{"formula": "GaTi₂TaO₈", "sg": "P2/c, no. 13", "xc": "r²SCANh", "formation energy from the elements [eV per atom]": -3.03}
{"formula": "SbSiSe4", "sg": "C2/m", "xc": "r²SCAN+rVV10", "formation energy from the elements [eV per atom]": -0.32}
{"formula": "SrGaS₃", "sg": "C2, no. 5", "xc": "r2SCAN", "formation energy from the elements [eV per atom]": -1.43}
{"formula": "Hf₄GaSb₃", "sg": "R3, no. 146", "xc": "r2SCAN", "formation energy from the elements [eV per atom]": -0.53}
{"formula": "Sc₂VON₂", "sg": "P3m1, no. 156", "xc": "r2SCAN", "formation energy from the elements [eV per atom]": -2.28}
{"formula": "Zr₃O₅(O₂)", "sg": "Immm, no. 71", "xc": "r²SCAN+rVV10", "formation energy from the elements [eV per atom]": -3.15}
{"formula": "LaB6", "sg": "Pm-3m", "xc": "r2SCAN", "formation energy from the elements [eV per atom]": -0.63, "experiment": "formation enthalpy -400 kJ/mol, or -0.592 eV/atom (cubic hexaboride)"}
{"formula": "Ni₃TiTe₅", "sg": "P6₃mc, no. 186", "xc": "r²SCAN+rVV10", "formation energy from the elements [eV per atom]": -0.32}
{"formula": "Y₄CoSi₂", "sg": "P-6, no. 174", "xc": "r2SCAN", "formation energy from the elements [eV per atom]": -0.59}
{"formula": "FeAlSi", "sg": "P4/nmm, no. 129", "xc": "r2SCAN", "formation energy from the elements [eV per atom]": -0.23}
{"formula": "CrHfO5", "sg": "P21", "xc": "r²SCAN+rVV10", "formation energy from the elements [eV per atom]": -2.61}
{"formula": "AgC2Sb", "sg": "P-1", "xc": "r²SCAN+rVV10", "formation energy from the elements [eV per atom]": 0.05}